Ni5Ge2Si3 (C2/m) by MACE-MPA-0 (machine-learned potential) -> K<sub>0</sub> 134 GPa
NaCl-type BaO by DFT (r2SCAN) -> K<sub>0</sub> 75 GPa [experiment: bulk modulus 66.2 GPa (halite, 298 K, isothermal, K' fixed at 5.7)]
S (Cmmm) by DFT-PBE -> K<sub>0</sub> 86 GPa [experiment: S (orthorhombic, Fddd): bulk modulus 7.61 GPa]
cubic PbZrO<sub>3</sub> (Pm-3m) by revTPSS -> K<sub>0</sub> 167 GPa [experiment: PbZrO3 (Pbam): bulk modulus 102 GPa]